DFT results

HSE06 gives HgZnS2 (Pna21) a calculated direct gap Eg,dir of 1.712 eV.